Calculated properties

Crystal, System, Functional, Remark, "TS H···N distance, shorter reacting contact [Å]", Longer forming-or-breaking H-N distance at the TS [Å], "TS Mo···N distance, shorter reacting contact [Å]", Longer forming-or-breaking Mo-N distance at the TS [Å]
a-Si3N4 with 4.3 NH2/nm² and 4.3 NH/nm², "reaction N-H* + Mo(NMe2)4 → N-Mo(NMe2)3* + HNMe2 (Mo(NMe2)4 = tetrakis(dimethylamido)molybdenum) at a full inhibitor layer of acetic acid (bound by AcOH + NH2* → C2H3O2* + NH3; 4.3 per nm²), less one molecule per cell,, 1.16 nm² surface unit cell", r2SCAN+rVV10, one patch of a glass that a learned potential made; the slab has a lower form, 1.28, 1.37, 2.12, 2.77